HSE06 ΔSCF on r2SCAN+rVV10 geometries run on fluorinated monoclinic HfO2(001) with 7.6 × 10¹⁴ bridging F atoms/cm², O atom (bonded to H and C; donating an H bond to O) of intact adsorbed acetic acid, coverage 0.95 per nm² (remark: its lab check passed, but had no case like this; one of several forms of this termination; the surface is metastable, as it has a lower form) finished: O 1s binding energy (referenced to the vacuum level of the adsorbate-free surface, calibrated to one measured line) = 539.31 eV, EB(O 1s) − EB(substrate O 1s) = 2.83 eV